Calculated properties

| Compound | Space group | Theory | Result |
|---|---|---|---|
| Tl₂Pb₃CeSe₆ | C2/m | r²SCAN+rVV10 | calculated band gap 0.47 eV |
| Mg₂AuSn | P4/mmm | r²SCAN | absorption of a small sphere in water (400 to 700 nm) 12 μm²/μm³; absorption of a small sphere in water (700 to 1350 nm) 1.2 μm²/μm³ |